Computed values

PBEsol gives Ge2SSe in P1 a mh* (harmonic average over directions) of 1.092 m_e.

PBEsol gives C1 La1 Lu1 O1 in No. 160 (uniaxial ε_[0001] = +3%, ε⊥ = 0) a mean nearest-neighbour (NN) spacing of 2.449 Å, a d_min(C–first shell) of 2.494 Å and a maximum first-shell C–neighbour separation r_max of 2.514 Å.

GFN1-xTB (tight binding) gives Li1 Pd7 in No. 225 a longitudinal acoustic velocity (polycrystalline average) of 3.913 km/s, an aggregate shear-wave velocity VS of 1.483 km/s and a θD from the mean sound velocity of 201.5 K.

r2SCAN predicts that Mn2 O5 Sr1 in No. 5 has a magnetization M of 0.77 μB per atom.